crystal; case; method; electron work function [eV]
adsorbate-free Al(110); periodic surface cell, 0.90 nm² in area; r2SCAN+rVV10; 4.18